* RuNiGe₂ [No. 4], (100)-oriented surface, film thickness 14.1 Å: PBEsol E_surf 1.72 J m⁻²
* WMo₃ [No. 166], (0001)-oriented surface, film thickness 5.4 Å: MACE-MPA-0 (machine-learned potential) E_surf 3.36 J m⁻²
* RuIr [No. 12], (100)-oriented surface, film thickness 8.8 Å: r²SCAN (remark: doubtful: it includes the strain energy of another functional's geometry) E_surf 2.63 J m⁻²
* In₂S₃ [No. 167], (101̄1)-oriented surface, film thickness 11.0 Å: PBE E_surf 0.30 J m⁻²